Calculated properties

ωB97M-V//r²SCAN+rVV10 predicts that tetrakis(dimethylamido)hafnium adsorbed on a full inhibitor layer of aniline (bound by aniline → C6H6N* + H*; 1.7 per nm²), less one molecule per cell, on pristine amorphous HfO2 (1.19 nm² cell) (remark: not checked against measurements; one patch of a glass that a learned potential made; the reference layer relaxed to a lower form) has a molecular adsorption energy (negative if bound) of -3.47 eV.